First-principles data

Crystal, System, Method, Remark, Result
electron-impact ion-pair formation from gas-phase AlCl2Br giving AlCl2⁺ and Br⁻, -, PBE0-D3(BJ)//ωB97X-D3(BJ), not checked against measurements, "Eth (thermochemical, 0 K) 8.82 eV"
Si0.5Ge0.5(100)-(2×1) slab with every dimer atom bonded to a single F, "etch step (*Ge)2(*SiF)GeF → the surface without it + GeF2(g) (GeF2 leaving, with its neighbour's F), A = 1.22 nm² per surface cell", rev-vdW-DF2//r2SCAN+rVV10, r2SCAN+rVV10 missed its lab check on desorption; for the first to leave a perfect terrace; one random arrangement of the alloy, overall reaction energy to the desorbed products 3.57 eV; desorption energy (E_des) of the gas-phase product 0.72 eV
m-HfO2, "tellurium dopant on an oxygen site, O site, CN = 3 (Hf), d_avg = 2.08 Å, M = 0 μB (q = +2), 1 μB (q = +1)", DFT-r2SCAN, it has rearranged away from the named sites; one charge is never the lowest (negative U), mass-weighted atomic displacement between the relaxed +2 and +1 charge states 5.71 amu^½ Å; largest shift in atomic position between the relaxed +2 and +1 charge states 0.37 Å
gaseous MeNHNH2⁺, "doublet, cation of: methylhydrazine", ωB97X-D3(BJ), -, CH3 group charge (Hirshfeld) 0.29 e; NH group charge (Hirshfeld) 0.27 e; NH2 group charge (Hirshfeld) 0.44 e; Hirshfeld spin density on the CH3 group 0.07; Hirshfeld spin density on the NH group 0.49; Hirshfeld spin density on the NH2 group 0.44